Simulation summary

sX-LDA gives CdSiBi₂ in No. 122 (-2% [100] uniaxial strain) a calculated band gap of 0.00 eV.
OFR2 gives Sc₃Pd₂Ni in No. 123 (-2% [110] uniaxial strain) a volume of 16.7 Å³/atom.
DFT-HSE06 gives BaPbO3 in I4/mcm (on the lattice of BaZrO3) a calculated band gap of 0.51 eV.
HISS predicts that NiAs-type niobium monosulfide ((101̄0) in-plane biaxial strain of +1.5%) has a lowest optical phonon at the zone centre (negative if imaginary) of 148.6 cm⁻¹.
DFT-PBEsol gives PdPt5Fe2 in I4/mmm (remark: not the ground state) an energy of formation of -0.17 eV/atom.
DFT-HSE06 predicts that Cs₃SO₄H in No. 215 (cell parameters taken from Cs₃SO₄F) has a mean distance to the nearest neighbour of 2.151 Å and a mean distance from the H site to its 6 nearest neighbours of 2.989 Å.
vdW-DF3-opt2 predicts that YPt₅As in No. 123 (remark: doubtful: it includes the strain energy of another functional's geometry) has an energy of formation of -0.70 eV/atom.
DFT (LDA) gives CaZnMg₂O₄ in No. 25 a mean electronic relative permittivity of 3.972 and a long-wavelength refractive index (mean over directions) of 1.993.